Calculated properties

Sn₃Pd₂Ca₂ [C2/m, no. 12]; r²SCAN; nearest-neighbour Pd–Sn distance: 2.72 Å; nearest-neighbour Ca–Pd distance: 3.05 Å
RhSbSe [P2₁3, no. 198]; HSE06; theoretical bandgap energy: 1.2 eV
Ti4Pd4Au [I4/mmm]; r²SCAN; modulus of the palladium nuclear quadrupole coupling e²Qq/h: 51.8 MHz; highest Pd NQR frequency: 15.2 MHz
Ga₄CaSrO₈ [Imm2, no. 44]; r2SCAN shifted to the HSE06 gap; refractive index n along [100] at λ = 589 nm: 1.76; refractive index at 589 nm for light polarized along b: 1.80; refractive index at 589 nm for light polarized along c: 1.80
Ga₂Cu₂Sr [I4/mmm, no. 139]; r²SCAN; ω_p: 6.14 eV; rms electron group velocity at E_F: 7.85 ×10⁵ m/s; ρ·λ: 10.7 ×10⁻¹⁶ Ω m²; minimum plasma energy ħω_p: 4.68 eV; largest intraband plasma frequency: 6.75 eV; figure of merit ρλ along the optimal transport axis: 8.93 ×10⁻¹⁶ Ω m²
RbLaMo2O8 [P4/nnc]; HSE06; theoretical bandgap energy: 5.3 eV
Zn₈PdY₃ [R3m, no. 160]; r²SCAN; main component V_zz of the EFG tensor at Pd: 2.80 ×10²¹ V/m²; Pd-site field-gradient asymmetry parameter: 0.00; modulus of the palladium nuclear quadrupole coupling e²Qq/h: 44.6 MHz; highest Pd NQR frequency: 13.4 MHz
AlInCu [P4/nmm, no. 129]; r²SCAN; bulk modulus K: 87 GPa
InAg₆MgBa₂ [C2/m, no. 12]; r²SCAN; barium 5d density of states at the Fermi energy per eV per barium atom: 0.81; silver 4d density of states at the Fermi energy per eV per silver atom: 0.044; indium 5s density of states at the Fermi energy per eV per indium atom: 0.071; indium 5p density of states at the Fermi energy per eV per indium atom: 0.71
Na3LiCrSbO6 [C2]; r2SCAN+U; theoretical bandgap energy: 3.2 eV
ZnIr₄La₂P₃ [P4̄m2, no. 115]; r²SCAN; lanthanum 5d density of states at the Fermi energy per eV per lanthanum atom: 0.57; lanthanum 4f density of states at the Fermi energy per eV per lanthanum atom: 0.095; iridium 5d density of states at the Fermi energy per eV per iridium atom: 0.34; zinc 3d density of states at the Fermi energy per eV per zinc atom: 0.017; phosphorus 3p density of states at the Fermi energy per eV per phosphorus atom: 0.22
Y4MgS2 [Cmcm]; r2SCAN+rVV10 (remark: metallic, and in good metals electrons carry most of the heat); ratio of bulk to shear moduli (K/G): 1.88; longitudinal elastic wave velocity (v_l): 5.22 km s⁻¹; sound velocity v_T (shear mode): 2.91 km s⁻¹; average sound velocity: 3.24 km s⁻¹; Debye temperature: 329 K; κ_min: 0.71 W m⁻¹ K⁻¹
PaCe₆S₁₂ [R3̄, no. 148]; r2SCAN+rVV10; DOS at the Fermi level (SOC included): 1.05 per eV per atom
InZn₄Au₃La₂ [P4̄m2, no. 115]; r²SCAN; 400–700 nm absorption cross section per volume of a sphere in water in the small-particle limit: 24 μm²/μm³; 700–1350 nm absorption cross section per volume of a sphere in water in the small-particle limit: 5.0 μm²/μm³
Pt₂Y₅O₁₂ [C2/m, no. 12]; r²SCAN; bulk modulus K: 161 GPa
SnGaRbTe₃ [Cmcm, no. 63]; r2SCAN+rVV10; 400–700 nm absorption cross section per volume of a sphere in water in the small-particle limit: 7.0 μm²/μm³; 700–1350 nm absorption cross section per volume of a sphere in water in the small-particle limit: 2.5 μm²/μm³